Simulation summary

We ran HSEsol+SOC on monoclinic As3BGa2InP (space group Cm) and found that its theoretical band-gap energy is 0.7 eV.
When MgF2 (space group Pa-3) (at 8 GPa) is calculated with MS2, the theoretical band-gap energy is 8.1 eV. As measured, MgF2 (P42/mnm) at ambient pressure has a band gap of 12.0 eV.
When tetragonal LaRuSi (space group P4/nmm) is calculated with MN12-SX, the theoretical band-gap energy is 0.0 eV.
When tetragonal CuGe2PdSc (space group I-4m2) ((001) in-plane biaxial strain of -3.6%) is calculated with HISS, the theoretical band-gap energy is 0.0 eV.
When tetragonal AuKO (space group I4/mmm) is calculated with DFT-HSE06, the theoretical band-gap energy is 2.8 eV.
When triclinic Br3H2I2In (space group P1) is calculated with evGW0@r²SCAN, the theoretical band-gap energy is 5.1 eV.
When orthorhombic FI (space group Cmcm) is calculated with HSE06+D3, the theoretical band-gap energy is 2.0 eV.
We ran MS1 on cubic MoSnTi6 (space group Pm-3) and found that its theoretical band-gap energy is 0.0 eV.